With LDA, we obtain for NpCuAsO [P4/nmm] a magnetic moment of 0.77 μB per atom.

Calculations on InScSe2 [C2/m] with r2SCAN yield a density of states within about 0.4 eV of the Fermi level of 0.076 states/eV per atom.